First-principles data

a Si dangling bond (backed by three Si) near the interface of HfSiO4 on Si(001) (0.5 Å into the Si from interface 2, the lower (001) face of Si against HfSiO4, total charge 0, reaction: Si• + H2O → Si-OH + H) was studied in RPBE (remark: one path at one site in one model; the released atom ends up bonded, not free; an end point may not be fully relaxed; more than one step, with one saddle converged; not checked against measurements), where its E$_{TS}$ − E(DB⁰) − E(H$_2$O, gas) equals 1.22 eV.